Simulation summary

We ran PBEsol ΔSCF on r2SCAN+rVV10 geometries on a surface Hf atom (bonded to 6 O, and to S of the adsorbate; 1.8 Å below the adsorbate-free surface's top heavy atom) beside intact adsorbed BuSH on hydroxylated (-111) face of monoclinic-phase HfO2 bearing 2.3 terminal and 2.3 bridging OH groups per square nanometer (coverage 0.76 per nm²) (remark: its lab check passed, but had no case like this; its calibration, in a metal, may not carry over; less sure for a transition metal in a compound) and found that its core-level Hf 4f7/2 binding energy (from the vacuum level of the adsorbate-free surface, calibrated to one measured line) is 21.03 eV. When initially adsorbate-free monoclinic ZrO2(-111) after uptake of 6.8 HF per nm² (1.33 nm² cell) is calculated with rev-vdW-DF2//r2SCAN+rVV10 (remark: a rebuilt layer, which a real surface needn't reach), the shift of the vacuum level from the unmodified surface (against the potential deep in the slab) is 0.49 eV. We ran transition-state theory on rev-vdW-DF2//r2SCAN+rVV10 on the reaction [C5H7O2]* + Mo(cht)(CO)3 → [C5H7O2]Mo(cht)(CO)2* + CO (Mo(cht)(CO)3 = tricarbonyl(cycloheptatriene)molybdenum) at a full inhibitor layer of acetylacetone (enol) (bound by Hacac + NH2* → C5H7O2* + NH3; 3.4 per nm²), less one molecule per cell, on amorphous Si3N4 with 4.3 NH2 and 4.3 NH per nm² (1.16 nm² cell, gas at 10 Pa) (remark: not checked against measurements; an unconfirmed saddle; its edge-sharing tetrahedra may be unusually reactive; one patch of a glass that a learned potential made; the slab has a lower form; with estimated vibrations) and found that its Arrhenius activation energy of the reaction from the adsorbed state (250 °C) is 1.49 eV, its log10 of the rate constant of the reaction from the adsorbed state in s⁻¹ (250 °C) is -1.0, its log10 of the reverse rate constant in s⁻¹ (250 °C) is 8.5 and its log10 of the reaction probability per collision (250 °C) is -13.4. When the fluorine-on-oxygen substitutional defect in InGaZnO4 (amorphous) (at an O site originally bonded to Ga at 1.89 Å, Zn at 2.07 Å, In at 2.13 Å, Zn at 2.15 Å, Fermi level at the conduction band minimum, against ½F2 and ½O2) is calculated with HISS (remark: a learned potential made the glass; not checked against measurements; one site in one model), the formation energy (charge +1) is -0.67 eV. When the (Ge_Si + Va_Si) complex in Si (charge -1, spin 3/2, about C3v symmetry, nucleus: Si with 4 Si at 2.36 to 2.37 Å, 3.94 Å from the atom with the most spin, mean of 6 alike) is calculated with r2SCAN on HSE06 geometries (remark: the ground state is unsure), the net spin on the atom (in its Voronoi cell) is 0.034 electrons. We ran PBE0-D3(BJ)//ωB97X-D3(BJ) on gaseous Rh(SiCl3)Cl2 (remark: a ground state's spin is unsure) and found that its energy of the triplet relative to the singlet is -2.1 kJ/mol. We ran PBEsol ΔSCF on r2SCAN+rVV10 geometries on an N atom (in Cl2H2NZr; bonded to 2 H and Zr; accepting an H bond from O) of the adsorbed product of the step O-ZrCl3* + NH3 → O-ZrCl2(NH2)* + HCl (earlier: ZrCl4 binds at O-H and loses Cl as HCl) on α-cristobalite SiO2(101) with 4.9 single silanols per nm² (coverage 0.61 per nm²) (remark: not checked against measurements; the product may have lower forms) and found that its core-level N 1s binding-energy shift (relative to N bonded to 3 H in gaseous NH3) is -1.63 eV. When the point defect Re_La in hexagonal La2O3 in P-3m1, No. 164 is calculated with HSE, the distance from the Re atom to its nearest neighbour, O (charge 0) is 1.92 Å, the displacement of the Re atom from the lattice site (charge 0) is 1.04 Å, the distance from the Re atom to its nearest neighbour, O (charge -1) is 1.99 Å, the displacement of the Re atom from the lattice site (charge -1) is 1.07 Å, the distance from the Re atom to its nearest neighbour, O (charge -2) is 2.00 Å and the displacement of the Re atom from the lattice site (charge -2) is 1.18 Å. We ran LDA on Y-doped tetragonal (P42/nmc) ZrO2 with Y on 6.25% of cation sites and compensating vacancies on 1.56% of O sites (clamped to the polar phase's (111) plane at -1% biaxial strain, in its own lowest orientation, one quasi-random Zr30Y2O63 cell) (remark: not checked against measurements) and found that its mean optical permittivity is 5.51. When a Ga atom (bonded to 4 O; 3.93 Å from the defect) at an O vacancy (charge +2; the missing O was bonded to 2 In and 1 Ga; nearest metals Ga at 2.4 Å, In at 2.6 Å, Ga at 3.2 Å, In at 3.3 Å and Zn at 3.4 Å) in non-crystalline In–Ga–Zn oxide with [In]:[Ga]:[Zn] = 3:1:2 is calculated with r²SCAN (remark: such values missed their lab check; a learned potential made the glass), the quadrupole coupling C_Q of ⁷¹Ga is 16.6 MHz and the field-gradient asymmetry η is 0.50. When the reaction [C5H7O2]* + Mo(CO)6 → [C5H7O2]Mo(CO)5* + CO at a full inhibitor layer of acetylacetone (enol) (bound by Hacac + OH* → C5H7O2* + H2O; 3.6 per nm²) on a-Al2O3 (7.2 OH/nm²) (1.11 nm² cell) is calculated with r2SCAN+rVV10 (remark: not checked against measurements; one patch of a glass that a learned potential made; the slab has a lower form), the transition-state energy (relative to the separated reactants) is 0.78 eV, the activation barrier (from the adsorbed state) is 1.27 eV, the reaction energy (from the separated reactants to the adsorbed products) is 0.42 eV and the reaction energy (from the separated reactants to the separated products) is 0.43 eV. We ran optB88-vdW//rev-vdW-DF2 on *MoO2F → *MoOF + *O over Mo(110) (remark: this method puts whole depositions too far uphill) and found that its reaction energy (each species adsorbed separately) is -0.46 eV. We ran r2SCAN-D4//ωB97X-D3(BJ) on the gas-phase ion-pair formation e⁻ + AlMe(OAc) → Al(OAc)⁺ + CH3⁻ + e⁻ (remark: not checked against measurements) and found that its thermochemical threshold energy at 0 K is 9.77 eV. When the aqueous reaction H2O + Ga(OH)2(PH2)(H2O) → PH3 + Ga(OH)3(H2O) (undissociated molecules at 1 mol/L in pure water, no explicit solvent) is calculated with r2SCAN-D4/SMD//B3LYP-D4 (remark: checked against only a few measurements), the Gibbs energy of reaction at 25 °C is -17.5 kJ/mol. We ran CCSD(T)//ωB97X-D3(BJ) on the gas-phase DEA reaction SeF6 + e⁻ → SeF5⁻ + F (remark: not checked against measurements) and found that its thermochemical threshold energy at 0 K is -1.21 eV. We ran r2SCAN ΔSCF on r2SCAN+rVV10 geometries on an O atom (in CO; bonded to C) of reacted Fe(CO)5 (split into C4FeO4 (on Cu) and CO (on Cu)) on bare Cu(111) (coverage 1.14 per nm²) (remark: its lab check passed, but had no case like this; other products may be lower) and found that its core-level O 1s binding energy (from the Fermi level, calibrated to one measured line) is 531.38 eV.